a free-standing (100) film of 8 cation layers cut from tetragonal (P42/nmc) HfO2, indexed on a 3.6 × 3.6 × 5.2 Å cell, 1×2 cell, bare by PBEsol on r2SCAN+rVV10 geometries (remark: not checked against measurements) -> parent-crystal ΔE vs. bulk monoclinic (P21/c) 134.8 meV per cation
a free-standing (010) film of 2 cation layers cut from polar orthorhombic (Pca21) Hf0.5Zr0.5O2, polar axis c, Hf and Zr in alternate planes, in-plane lattice relaxed, with areas as cut, bare by r2SCAN on r2SCAN+rVV10 geometries (remark: not checked against measurements) -> parent-crystal ΔE vs. bulk monoclinic (P21/c) 54.6 meV per cation
a free-standing (101) film of 7 cation layers cut from polar orthorhombic (Pca21) ZrO2, polar axis c, bare by HSE06 on r2SCAN+rVV10 geometries (remark: not checked against measurements) -> parent-crystal ΔE vs. bulk monoclinic (P21/c) 62.7 meV per cation